Cd$_{5}$S$_{2}$Se$_{2}$Te (I$\bar{4}$m2, no. 119) was studied in r2SCAN meta-GGA, where its lattice constant a equals 4.348 Å, its lattice constant c equals 30.27 Å, its density equals 5.290 g/cm³, its mean distance to the nearest neighbour equals 2.629 Å and its shortest distance between two atoms equals 2.568 Å.
MoNbN$_{2}$ (Imm2, no. 44) was studied in DFT (PBEsol), where its lattice constant a equals 2.886 Å, its lattice constant b equals 11.43 Å and its lattice constant c equals 4.943 Å.
Within DFT (PBE), a tin atom occupying a scandium lattice site (12-fold site) in ScBAs$_{2}$ (Cm, no. 8) (1 out of 9) is found to have a lattice constant a of 15.60 Å, a lattice constant b of 3.422 Å, a lattice constant c of 8.360 Å, a mean distance from the doped site to its 12 nearest neighbours of 3.127 Å and a change in volume per atom of 2.039 %.
Within DFT (PBEsol), a zinc atom occupying an indium lattice site in InPS$_{4}$ (I$\bar{4}$, no. 82) (1 out of 5) is found to have a lattice constant a of 5.565 Å, a lattice constant c of 9.038 Å, a mean distance from the doped site to its 4 nearest neighbours of 2.338 Å and a change in volume per atom of -2.119 %.
An arsenic atom occupying a sulfur lattice site in a sheet of SnS$_{2}$ (1 out of 24) was studied in DFT (PBEsol), where its lattice constant a equals 3.644 Å, its height between the outermost atoms equals 3.234 Å, its mean distance from the doped site to its 3 nearest neighbours equals 2.712 Å and its change in area per atom equals -0.007 %.
Na4SeSO8 (F222) was studied in r2SCAN meta-GGA, where its lattice constant a equals 5.986 Å, its lattice constant b equals 9.914 Å and its lattice constant c equals 12.41 Å.
HgCd$_{5}$Te$_{6}$ (P3m1, no. 156) was studied in DFT (PBE), where its lattice constant a equals 4.680 Å and its lattice constant c equals 23.02 Å.
Rb substituting for Cs in CsK3Cl4 (C2/m) (1 in 4) was studied in DFT (PBE), where its lattice constant a equals 15.32 Å, its lattice constant b equals 4.608 Å, its lattice constant c equals 8.020 Å, its mean distance from the doped site to its 6 nearest neighbours equals 3.321 Å and its change in volume per atom equals -1.133 %.
NbTi$_{3}$B$_{4}$ (Pm, no. 6) (biaxially strained by -2.4% in the ordered crystal's own (010) plane) was studied in DFT (PBE), where its lattice constant a equals 4.503 Å, its lattice constant b equals 3.099 Å and its lattice constant c equals 5.991 Å.
Ge substituting for N (next to 4 In) in In2AlN3 (P3m1) (8.33% Ge) was studied in r2SCAN meta-GGA, where its lattice constant a equals 3.410 Å, its lattice constant c equals 8.672 Å, its mean distance from the doped site to its 4 nearest neighbours equals 2.461 Å and its change in volume per atom equals 5.221 %.
A substitutional tin impurity in 2H-Ge (1 out of 36) was studied in DFT (PBEsol), where its lattice constant a equals 4.023 Å, its lattice constant c equals 6.636 Å, its mean distance from the doped site to its 4 nearest neighbours equals 2.594 Å and its change in volume per atom equals 1.229 %.
Within r2SCAN meta-GGA, an antimony atom occupying a tellurium lattice site (site 1 of 2) in Cd$_{2}$Mg$_{2}$SeTe$_{3}$ (C2, no. 5) (dopant: Sb, 8.33%) is found to have a lattice constant a of 14.47 Å, a lattice constant b of 6.331 Å, a lattice constant c of 6.336 Å, a mean distance from the doped site to its 4 nearest neighbours of 2.806 Å and a change in volume per atom of -0.004 %.
A gallium atom occupying an aluminum lattice site (next to 6 Al, 6 Ni and 1 Pt) in Al$_{4}$Ni$_{3}$Pt (R3, no. 146) (dopant: Ga, 12.5%) was studied in DFT (PBEsol), where its lattice constant a equals 6.585 Å, its lattice constant c equals 8.109 Å, its mean distance from the doped site to its 13 nearest neighbours equals 2.689 Å and its change in volume per atom equals 0.109 %.
A tin atom occupying a platinum lattice site (next to 6 Se) in Pt$_{3}$S$_{2}$Se$_{4}$ (P$\bar{3}$m1, no. 164) (1 out of 12) was studied in PBE+D3(BJ), where its lattice constant a equals 3.711 Å, its lattice constant c equals 14.57 Å, its mean distance from the doped site to its 6 nearest neighbours equals 2.669 Å and its change in volume per atom equals 2.373 %.
ZnMnPCl (R3m, no. 160) was studied in PBE+D3(BJ) (remark: not the ground state), where its lattice constant a equals 3.968 Å, its lattice constant c equals 19.53 Å, its density equals 3.494 g/cm³, its mean distance to the nearest neighbour equals 2.353 Å and its mean spacing of the layers equals 6.509 Å.
RbCs$_{2}$ (Fmmm, no. 69) was studied in DFT (PBEsol), where its lattice constant a equals 7.103 Å, its lattice constant b equals 7.528 Å, its lattice constant c equals 22.47 Å, its density equals 1.942 g/cm³, its mean distance to the nearest neighbour equals 5.070 Å and its shortest distance between two atoms equals 5.070 Å.